Calculated properties

According to HSE06, a vacancy of La next to a vacancy of O in hexagonal La2O3 (P-3m1) (charge -2, spin 1/2, on the O site with 4 La at a mean 2.39 Å, about Cs symmetry, nucleus: La with 7 O at 2.35 to 2.71 Å, 3.95 Å from the atom with the most spin, mean of 2 alike) (remark: the isotropic part lacks core polarization) has a ¹³⁹La A-tensor principal component (smallest in magnitude) of 12.0 MHz, an intermediate-magnitude principal value of the ¹³⁹La hyperfine tensor of 12.1 MHz and a largest-magnitude principal value of the ¹³⁹La hyperfine tensor of 13.0 MHz.